Computed values

Crystal & Symmetry & System & Method & Remark & Result \\
\hline
Ag12NiIn3 & P4/mmm & - & SevenNet-l3i5 (machine-learned potential) & - & shear modulus (Hill average) 13.15 GPa; Young's modulus (Hill average) 37.55 GPa; elastic constant C11 105.4 GPa; elastic constant C12 76.64 GPa; elastic constant C13 80.18 GPa; elastic constant C33 100.2 GPa \\
SiSSe & P2 & in the GeSSe lattice & r2SCAN+D3(BJ) & - & shear modulus (Hill average) 18.04 GPa; Young's modulus (Hill average) 43.17 GPa; Poisson's ratio (Hill average) 0.197 \\
Ni2CuIn & Pmmn & - & PET-OMat-S (machine-learned potential) & - & shear modulus (Hill average) 46.34 GPa; Young's modulus (Hill average) 125.2 GPa; Poisson's ratio (Hill average) 0.350; longitudinal speed of sound in a polycrystal 4.670 km/s; transverse speed of sound in a polycrystal 2.242 km/s; elastic Debye temperature 316.6 K \\
Cs3InF4 & R3m & - & SevenNet-l3i5 (machine-learned potential) & - & shear modulus (Hill average) 6.62 GPa; Young's modulus (Hill average) 16.97 GPa; elastic constant C11 20.88 GPa; elastic constant C12 7.95 GPa; elastic constant C13 8.56 GPa; elastic constant C33 25.06 GPa \\
MnFe3 & R-3m & - & PET-OMat-S (machine-learned potential) & - & shear modulus (Hill average) 82.17 GPa; Young's modulus (Hill average) 212.3 GPa; elastic constant C11 300.7 GPa; elastic constant C12 113.7 GPa; elastic constant C13 98.19 GPa; elastic constant C33 309.5 GPa \\
SrMnNiGe2 & C2 & - & PET-OMat-S (machine-learned potential) & - & shear modulus (Hill average) 34.20 GPa; Young's modulus (Hill average) 83.27 GPa; highest zone-centre vibration of the computed cell 257.5 cm⁻¹; energy relative to the I-4m2 order 19.45 meV/atom; Poisson's ratio (Hill average) 0.217; longitudinal speed of sound in a polycrystal 3.915 km/s \\
Sr2LiAgP2 & Pmm2 & - & PET-MAD-S 1.6 (machine-learned potential) & - & shear modulus (Hill average) 32.04 GPa; Young's modulus (Hill average) 79.46 GPa; Poisson's ratio (Hill average) 0.240; longitudinal speed of sound in a polycrystal 4.707 km/s; transverse speed of sound in a polycrystal 2.753 km/s; elastic Debye temperature 319.4 K \\
MgHg3S2Se2 & R3m & - & MACE-MPA-0 (machine-learned potential) & - & shear modulus (Hill average) 14.72 GPa; Young's modulus (Hill average) 39.77 GPa; elastic constant C11 66.75 GPa; elastic constant C12 37.31 GPa; elastic constant C13 29.13 GPa; elastic constant C33 74.88 GPa \\
La3Pd4Ga4 & Immm & - & PET-OMAD-S (machine-learned potential) & doubtful: it relaxed to a cell whose proportions differ from the given one's by over 8% & shear modulus (Hill average) 26.40 GPa; Young's modulus (Hill average) 71.80 GPa; Poisson's ratio (Hill average) 0.360; longitudinal speed of sound in a polycrystal 3.830 km/s; transverse speed of sound in a polycrystal 1.791 km/s; elastic Debye temperature 219.1 K \\
LaPbO2Br & I4mm & - & SevenNet-l3i5+D3(BJ) (machine-learned potential) & - & shear modulus (Hill average) 18.80 GPa; Young's modulus (Hill average) 47.43 GPa; elastic constant C11 85.58 GPa; elastic constant C12 39.07 GPa; elastic constant C13 17.71 GPa; elastic constant C33 29.98 GPa \\
BaSr5O6 & C2/m & - & MACE-MPA-0 (machine-learned potential) & - & shear modulus (Hill average) 51.83 GPa; Young's modulus (Hill average) 128.5 GPa; Poisson's ratio (Hill average) 0.239; longitudinal speed of sound in a polycrystal 5.450 km/s; transverse speed of sound in a polycrystal 3.191 km/s; elastic Debye temperature 400.1 K \\
Co2Pt2Ni & Imm2 & - & EAM (force field) & - & shear modulus (Hill average) 55.61 GPa; Young's modulus (Hill average) 152.8 GPa; Poisson's ratio (Hill average) 0.374; longitudinal speed of sound in a polycrystal 4.280 km/s; transverse speed of sound in a polycrystal 1.921 km/s; elastic Debye temperature 278.1 K \\